Calculated properties

crystal  system  method  remark  isotropic ⁶⁹Ga hyperfine coupling a [MHz]  axial ⁶⁹Ga hyperfine coupling b (A∥ = a + 2b) [MHz]
GaN  V_{Ga}–V_{N} center, charge -1, spin 1/2, about C1 symmetry, nucleus: Ga with 4 N at 1.85 to 1.98 Å, 3.87 Å from the atom with the most spin  HSE06  the isotropic part lacks core polarization  -6.84  0.30